Calculated properties

Crystal	Symmetry	Method	Compression modulus [GPa]
Ba2GeAs2	P2_1/c, monoclinic	DFT (r2SCAN)	36